Within SevenNet-l3i5 (machine-learned potential), CuAgB₂C₈N₈ (F-43m) (remark: doubtful: the cell and its end members may not have kept one structure) is found to have a mixing enthalpy with respect to P-43m CuBC₄N₄ and P-43m AgBC₄N₄ of 22.83 meV/atom.
Within r²SCAN+rVV10, Mg_Ga⁰ in SrMgGaGe₂ (I-4m2) (25-atom host supercell, chemical potentials taken from the elemental phases) is found to have an energy of formation of -0.21 eV.
V_Pd⁰ (8-fold site) in Sc₂ZrPd₃ (P4/mmm) (24-atom host supercell, chemical potentials taken from the elemental phases) was studied in MACE-MPA-0 (machine-learned potential), where its energy of formation equals 2.33 eV.
Bi_Pt in PtSbTe (P2₁3) (1 in every 8 substituted) was studied in MS-PBEl, where its D(E) averaged from about 0.4 eV below to about 0.4 eV above EF equals 0.444 states/eV per atom.
Within r²SCAN, the (100) surface of Zr₄RhGe (I422) (film 9.8 angstroms in thickness) is found to have an electron work function of 3.18 eV.
Si_Nb (7-fold site) in Nb₅Se₄ (I4/m) (1 in every 15 substituted) was studied in HSE, where its D(E) averaged from about 0.4 eV below to about 0.4 eV above EF equals 0.378 states/eV per atom.
Within r²SCAN, Ca₂LaInSe₄ (P2/m) is found to have an a of 7.383 Å, a b-axis length of 4.319 Å, a cell parameter along the c axis of 7.580 Å, a density of 4.710 g/cm3, an average nearest-neighbor distance of 2.996 Å and a β (conventional cell) of 108.6 deg.
Within r²SCAN+rVV10, a two-dimensional (2D) nanosheet of CaPb₂Br₆ (C2/m) (1-layer) is found to have an energy of cleavage of 0.21 J m⁻².
Within HSE, the (100) surface of SrPd2InSi (P4/nmm) (6.5 Å film) is found to have a D(E) averaged from about 0.2 eV below to about 0.2 eV above EF of 0.398 states/eV per atom.
Within GGA-PBEsol, Ga₃Al₅As₆Sb₂ (R3m) is found to have an enthalpy of formation of -0.29 eV per atom.
The (110) surface of NbW₂Mo₄ (Fmmm) (film 5.1 angstroms in thickness) was studied in GGA-PBEsol, where its surface energy per unit area equals 3.34 J m⁻².
Within rVV10, Hf2ZrV2Se10 (C2/m) is found to have an enthalpy of formation of -0.98 eV per atom.
Ti_Hf⁰ (site 1 of 3) in Hf₅TiN₆ (P-6m2) (48-atom host supercell, chemical potentials taken from the elemental phases) was studied in GGA-PBEsol, where its energy of formation equals 0.25 eV.
Within HSE, Ti_Sb in enargite-type Cu₃SbS₄ (1 in every 4 substituted) (remark: doubtful: it includes the strain energy of another functional's geometry) is found to have a substitutional energy of -2.95 eV.
The (110) surface of CoPt₂ (I4/mmm) (film 9.6 angstroms in thickness) was studied in GAM (remark: doubtful: it includes the strain energy of another functional's geometry), where its surface energy per unit area equals 1.95 J m⁻².
V_Br⁰ in NbOBrI₂ (C2) (30-atom simulation cell) was studied in HSE06+D3(BJ), where its calculated maximum bandgap in the neighbourhood of the Fermi energy equals 1.133 eV, its calculated energy of the lowest unoccupied state relative to the highest occupied state equals 0.510 eV and its total spin moment per cell equals 1 Bohr magnetons.
Zr_In⁰ in Zr₂PdCu₃In₂ (P-4m2) (32-atom simulation cell) was studied in r²SCAN, where its largest displacement of a host atom equals 0.157 Å.
Within HSE, V_Y⁰ in Y₃Ag₃SnSe₈ (R-3m) (30-atom simulation cell) is found to have a calculated maximum bandgap in the neighbourhood of the Fermi energy of 0.331 eV and a calculated energy of the lowest unoccupied state relative to the highest occupied state of 0.000 eV.
Within DFT-LDA, the (110) surface of Nb₂RhCo (P4/mmm) (film 7.9 angstroms in thickness) is found to have an electron work function of 4.47 eV.
The (101) surface of Ca₃Ga₂O₆ (I4/mmm) (film 7.4 angstroms in thickness) was studied in HSE, where its VBM depth below vacuum equals 6.33 eV.
Within r²SCAN, the (110) surface of RhCo₄ (I4/mmm) (film 5.4 angstroms in thickness) is found to have a D(E) averaged from about 0.2 eV below to about 0.2 eV above EF of 0.804 states/eV per atom, a spin polarization near the Fermi level of -60.94 % and a maximum local spin moment of 2.156 Bohr magnetons.
V_O⁰ in Cu₆InO₈Cl (Fm-3m) (32-atom host supercell, chemical potentials taken from the elemental phases) was studied in HSE (remark: doubtful: it includes the strain energy of another functional's geometry), where its energy of formation equals 1.39 eV.
Within GGA-PBEsol, a neutral C vacancy (6-fold site) in Y2FeC4 (Ibam) (28-atom cell) is found to have a mean outward NN displacement Δr around the defect of -0.029 Å and a largest displacement of a host atom of 0.215 Å.
Cl_O in BaTaRhO₆ (P312) (doped with 16.7% chlorine) was studied in r²SCAN, where its a equals 5.445 Å, its cell parameter along the c axis equals 5.944 Å, its mean dopant–neighbour distance over the 2 closest atoms equals 2.551 Å and its ΔV_atom/V_atom equals 7.976 %.
Within GGA-PBEsol, Nb3MoCo8 (P3m1) is found to have a D(E) averaged from about 0.4 eV below to about 0.4 eV above EF of 1.506 states/eV per atom, a spin polarization near the Fermi level of -4.72 % and a maximum local spin moment of 0.489 Bohr magnetons.
A neutral As vacancy (8-fold site) in Ca2CdAs2 (Cmc21) (30-atom cell, from the pure elements) was studied in HSE (remark: doubtful: it includes the strain energy of another functional's geometry), where its energy of formation equals 3.28 eV.
Within r²SCAN, V_Nb⁰ in Hf₃TiNbN₅ (R3m) (40-atom simulation cell) is found to have a mean outward NN displacement Δr around the defect of 0.032 Å and a largest displacement of a host atom of 0.101 Å.
Within HSEsol, the (110) surface of CaMgAgGa (F-43m) (film 12.2 angstroms in thickness) is found to have an electron work function of 3.45 eV.
Within r²SCAN, the (010) surface of MgMnBi₂S₄Cl₂ (C2/m) (film 5.7 angstroms in thickness) (remark: not the ground state) is found to have a magnetic moment of 0.50 μB/atom.
Within HSE, the (001) surface of Ni₂SeTe₂ (P-1) (film 5.0 angstroms in thickness) (remark: doubtful: it includes the strain energy of another functional's geometry) is found to have a surface energy per unit area of 0.22 J m⁻².
The (100) surface of LuAu₃ (Pmmn) (film 7.4 angstroms in thickness) was studied in SevenNet-0 (machine-learned potential), where its surface energy per unit area equals 0.85 J m⁻².
Within HSE, the (100) surface of Fr₂AsOF₅ (I4mm) (film 6.4 angstroms in thickness) is found to have a calculated Eg^dir of 5.215 eV.